Computed values

Compound, Space group, Case, Theory, Remark, Compression modulus [GPa]
InGa2Al3P6, #156, -, GFN1-xTB (tight binding), -, 71
BaSr2MgTe4, #10, -, r2SCAN meta-GGA, -, 36
KGa6, #221, -, r2SCAN meta-GGA, -, 35
Nb2PtAl3, #166, -, MACE-MPA-0 (machine-learned potential), -, 153
Sr4Ir4Ga2PbGe, #107, -, PET-OMAD-S (machine-learned potential), -, 46
Hf2ZrTiN4, #47, -, PET-OMat-S (machine-learned potential), -, 250
YSc2SiC, #123, -, GGA-PBEsol, -, 106
Ni4Sn3In, #8, -, SevenNet-0 (machine-learned potential), -, 107
Mg3PbH2, #63, -, HISS, -, 50
Mo4Mn5CrNi2, C2/m, -, HSE06 hybrid DFT, -, 302
Ca4RhSn3, #25, -, SevenNet-l3i5 (machine-learned potential), -, 37
Mg5Sn3, #123, -, GGA-PBEsol, -, 46
PdRuF6, P-3, -, SevenNet-0 (machine-learned potential), -, 21
TaI3Br, #12, -, SevenNet-0+D3(BJ) (machine-learned potential), -, 19
Ba4Mg3Li, #123, -, HSE06 hybrid DFT, -, 14
ScSeF, #12, fixed InSeF cell, SevenNet-0+D3(BJ) (machine-learned potential), -, 31
Mg4PdZn2, #166, -, r2SCAN meta-GGA, -, 57
Y2PdAu3Ga4, #115, fixed Y2PdCu3Ga4 cell, GGA-PBEsol, doubtful: the result may have an error that comes from the set-up or the analysis, 172
manganese fluorotitanate, #2, -, MACE-MPA-0 (machine-learned potential), -, 31
Sr2PdH4, #139, -, GGA-PBEsol, -, 42
TaOF2, #123, -, r2SCAN meta-GGA, -, 154
BaNbAs2, #166, -, PET-OMAD-S (machine-learned potential), -, 79
Si4H8N2S2, #15, -, rVV10, -, 12
BaZn2As2, #164, -, BEEF-vdW, -, 47